Computed values

At the DFT (r2SCAN) level, La4IrPt [C2/m] shows a ρλ figure of merit along the worst transport axis of 30.0 ×10⁻¹⁶ Ω m².